{"compound": "AgIn2Sn", "space_group": "P-3m1", "method": "r²SCAN", "Fermi-level DOS projected onto Ag 4d orbitals (per eV per Ag atom)": 0.067, "Fermi-level DOS projected onto In 5s orbitals (per eV per In atom)": 0.13, "Fermi-level DOS projected onto In 5p orbitals (per eV per In atom)": 0.37, "Fermi-level DOS projected onto Sn 5s orbitals (per eV per Sn atom)": 0.086, "Fermi-level DOS projected onto Sn 5p orbitals (per eV per Sn atom)": 0.44}
{"compound": "CaScPd2Al4", "space_group": "Amm2", "method": "r²SCAN", "Fermi-level DOS projected onto Ca 3d orbitals (per eV per Ca atom)": 0.41, "Fermi-level DOS projected onto Sc 3d orbitals (per eV per Sc atom)": 1.03, "Fermi-level DOS projected onto Pd 4d orbitals (per eV per Pd atom)": 0.14, "Fermi-level DOS projected onto Al 3p orbitals (per eV per Al atom)": 0.43}
{"compound": "CaAlGe", "space_group": "P63/mmc", "method": "r²SCAN", "Fermi-level DOS projected onto Ca 3d orbitals (per eV per Ca atom)": 0.28, "Fermi-level DOS projected onto Al 3p orbitals (per eV per Al atom)": 0.14, "Fermi-level DOS projected onto Ge 4s orbitals (per eV per Ge atom)": 0.019, "Fermi-level DOS projected onto Ge 4p orbitals (per eV per Ge atom)": 0.084}
{"compound": "YRuSn2", "space_group": "Cmcm", "method": "r²SCAN", "Fermi-level DOS projected onto Y 4d orbitals (per eV per Y atom)": 0.42, "Fermi-level DOS projected onto Ru 4d orbitals (per eV per Ru atom)": 0.57, "Fermi-level DOS projected onto Sn 5s orbitals (per eV per Sn atom)": 0.019, "Fermi-level DOS projected onto Sn 5p orbitals (per eV per Sn atom)": 0.19}
{"compound": "Pr2Bi", "space_group": "I4/mmm", "method": "r²SCAN+rVV10", "Fermi-level DOS projected onto Pr 5d orbitals (per eV per Pr atom)": 1.08, "Fermi-level DOS projected onto Bi 6s orbitals (per eV per Bi atom)": 0.007, "Fermi-level DOS projected onto Bi 6p orbitals (per eV per Bi atom)": 0.078}
{"compound": "La3RhAg", "space_group": "Pnma", "method": "r²SCAN", "Fermi-level DOS projected onto La 5d orbitals (per eV per La atom)": 1.05, "Fermi-level DOS projected onto La 4f orbitals (per eV per La atom)": 0.11, "Fermi-level DOS projected onto Rh 4d orbitals (per eV per Rh atom)": 0.18, "Fermi-level DOS projected onto Ag 4d orbitals (per eV per Ag atom)": 0.047}
{"compound": "HfPd8Sn2", "space_group": "C2/m", "method": "r²SCAN", "Fermi-level DOS projected onto Hf 5d orbitals (per eV per Hf atom)": 0.72, "Fermi-level DOS projected onto Pd 4d orbitals (per eV per Pd atom)": 0.26, "Fermi-level DOS projected onto Sn 5s orbitals (per eV per Sn atom)": 0.12, "Fermi-level DOS projected onto Sn 5p orbitals (per eV per Sn atom)": 0.49}
{"compound": "La5Sn2Si", "space_group": "Pbam", "method": "r²SCAN", "Fermi-level DOS projected onto La 5d orbitals (per eV per La atom)": 0.66, "Fermi-level DOS projected onto La 4f orbitals (per eV per La atom)": 0.054, "Fermi-level DOS projected onto Sn 5s orbitals (per eV per Sn atom)": 0.005, "Fermi-level DOS projected onto Sn 5p orbitals (per eV per Sn atom)": 0.12, "Fermi-level DOS projected onto Si 3p orbitals (per eV per Si atom)": 0.11}
{"compound": "La2YNi", "space_group": "Cmcm", "method": "r²SCAN", "Fermi-level DOS projected onto La 5d orbitals (per eV per La atom)": 0.80, "Fermi-level DOS projected onto La 4f orbitals (per eV per La atom)": 0.090, "Fermi-level DOS projected onto Y 4d orbitals (per eV per Y atom)": 0.99, "Fermi-level DOS projected onto Ni 3d orbitals (per eV per Ni atom)": 0.35}
{"compound": "Ni8Pd2Cu", "space_group": "P-1", "method": "r²SCAN", "Fermi-level DOS projected onto Ni 3d orbitals (per eV per Ni atom)": 1.17, "Fermi-level DOS projected onto Pd 4d orbitals (per eV per Pd atom)": 0.50, "Fermi-level DOS projected onto Cu 3d orbitals (per eV per Cu atom)": 0.28}
{"compound": "IrGaGe", "space_group": "F-43m", "method": "r²SCAN", "Fermi-level DOS projected onto Ir 5d orbitals (per eV per Ir atom)": 0.63, "Fermi-level DOS projected onto Ga 4s orbitals (per eV per Ga atom)": 0.081, "Fermi-level DOS projected onto Ga 4p orbitals (per eV per Ga atom)": 0.33, "Fermi-level DOS projected onto Ge 4s orbitals (per eV per Ge atom)": 0.11, "Fermi-level DOS projected onto Ge 4p orbitals (per eV per Ge atom)": 0.41}
{"compound": "La2YGaC", "space_group": "P4/mmm", "method": "r²SCAN", "Fermi-level DOS projected onto La 5d orbitals (per eV per La atom)": 0.36, "Fermi-level DOS projected onto La 4f orbitals (per eV per La atom)": 0.055, "Fermi-level DOS projected onto Y 4d orbitals (per eV per Y atom)": 0.38, "Fermi-level DOS projected onto Ga 4s orbitals (per eV per Ga atom)": 0.007, "Fermi-level DOS projected onto Ga 4p orbitals (per eV per Ga atom)": 0.46, "Fermi-level DOS projected onto C 2p orbitals (per eV per C atom)": 0.33}
{"compound": "Sc3Ir2PdAl3", "space_group": "P-62m", "method": "r²SCAN", "Fermi-level DOS projected onto Sc 3d orbitals (per eV per Sc atom)": 0.77, "Fermi-level DOS projected onto Ir 5d orbitals (per eV per Ir atom)": 0.39, "Fermi-level DOS projected onto Pd 4d orbitals (per eV per Pd atom)": 0.15, "Fermi-level DOS projected onto Al 3p orbitals (per eV per Al atom)": 0.45}
{"compound": "YMg3Ag2", "space_group": "P63/mmc", "method": "r²SCAN", "Fermi-level DOS projected onto Y 4d orbitals (per eV per Y atom)": 1.86, "Fermi-level DOS projected onto Ag 4d orbitals (per eV per Ag atom)": 0.055}
{"compound": "TiTa2S4", "space_group": "C2/m", "method": "r²SCAN", "Fermi-level DOS projected onto Ti 3d orbitals (per eV per Ti atom)": 1.10, "Fermi-level DOS projected onto Ta 5d orbitals (per eV per Ta atom)": 0.72, "Fermi-level DOS projected onto S 3p orbitals (per eV per S atom)": 0.078}
{"compound": "NdNi4Cd", "space_group": "F-43m", "method": "r²SCAN", "Fermi-level DOS projected onto Nd 5d orbitals (per eV per Nd atom)": 0.18, "Fermi-level DOS projected onto Ni 3d orbitals (per eV per Ni atom)": 0.53, "Fermi-level DOS projected onto Cd 4d orbitals (per eV per Cd atom)": 0.003}
{"compound": "Pd8SbTe2", "space_group": "C2/m", "method": "r²SCAN", "Fermi-level DOS projected onto Pd 4d orbitals (per eV per Pd atom)": 0.28, "Fermi-level DOS projected onto Sb 5s orbitals (per eV per Sb atom)": 0.069, "Fermi-level DOS projected onto Sb 5p orbitals (per eV per Sb atom)": 0.45, "Fermi-level DOS projected onto Te 5s orbitals (per eV per Te atom)": 0.067, "Fermi-level DOS projected onto Te 5p orbitals (per eV per Te atom)": 0.43}
{"compound": "Zr2Nb3Si4", "space_group": "P21/c", "method": "r²SCAN", "Fermi-level DOS projected onto Zr 4d orbitals (per eV per Zr atom)": 0.41, "Fermi-level DOS projected onto Nb 4d orbitals (per eV per Nb atom)": 0.53, "Fermi-level DOS projected onto Si 3p orbitals (per eV per Si atom)": 0.075}
{"compound": "Zr2V3Al", "space_group": "R-3m", "method": "r²SCAN", "Fermi-level DOS projected onto Zr 4d orbitals (per eV per Zr atom)": 1.04, "Fermi-level DOS projected onto V 3d orbitals (per eV per V atom)": 0.93, "Fermi-level DOS projected onto Al 3p orbitals (per eV per Al atom)": 0.19}
{"compound": "Ni5PtTe12", "space_group": "C2/m", "method": "r²SCAN+rVV10", "Fermi-level DOS projected onto Ni 3d orbitals (per eV per Ni atom)": 0.48, "Fermi-level DOS projected onto Pt 5d orbitals (per eV per Pt atom)": 0.16, "Fermi-level DOS projected onto Te 5s orbitals (per eV per Te atom)": 0.019, "Fermi-level DOS projected onto Te 5p orbitals (per eV per Te atom)": 0.43}
{"compound": "Y2B5", "space_group": "P21/c", "method": "r²SCAN", "Fermi-level DOS projected onto Y 4d orbitals (per eV per Y atom)": 0.39, "Fermi-level DOS projected onto B 2p orbitals (per eV per B atom)": 0.080}
{"compound": "ZrIn", "space_group": "I41/amd", "method": "r²SCAN", "Fermi-level DOS projected onto Zr 4d orbitals (per eV per Zr atom)": 0.61, "Fermi-level DOS projected onto In 5s orbitals (per eV per In atom)": 0.012, "Fermi-level DOS projected onto In 5p orbitals (per eV per In atom)": 0.14}
{"compound": "Sc4BiSb2Te", "space_group": "P2/m", "method": "r²SCAN+rVV10", "Fermi-level DOS projected onto Sc 3d orbitals (per eV per Sc atom)": 0.50, "Fermi-level DOS projected onto Bi 6s orbitals (per eV per Bi atom)": 0.002, "Fermi-level DOS projected onto Bi 6p orbitals (per eV per Bi atom)": 0.072, "Fermi-level DOS projected onto Sb 5s orbitals (per eV per Sb atom)": 0.002, "Fermi-level DOS projected onto Sb 5p orbitals (per eV per Sb atom)": 0.057, "Fermi-level DOS projected onto Te 5s orbitals (per eV per Te atom)": 0.002}
{"compound": "BaLaCr2O8", "space_group": "C2", "method": "r²SCAN+U", "Fermi-level DOS projected onto Ba 5d orbitals (per eV per Ba atom)": 0.057, "Fermi-level DOS projected onto La 5d orbitals (per eV per La atom)": 0.22, "Fermi-level DOS projected onto La 4f orbitals (per eV per La atom)": 0.063, "Fermi-level DOS projected onto Cr 3d orbitals (per eV per Cr atom)": 1.52, "Fermi-level DOS projected onto O 2p orbitals (per eV per O atom)": 0.31}